When NbPt3S3Se5 [P3m1] (+0.75% uniaxial strain along [0001]) is calculated with GFN1-xTB (tight binding) (remark: doubtful: this method may have relaxed the cell to another structure than the given one), the average volume per atom is 17 A^3/atom.